ErPd3S4 (Pm-3n): calculated and measured properties

### Lattice constant a
| source | value | notes |
|---|---|---|
| GGA-PBEsol | 6.583 Å | calculated |
| experiment | 6.624 Å | NaPt3O4 type, powder diffraction |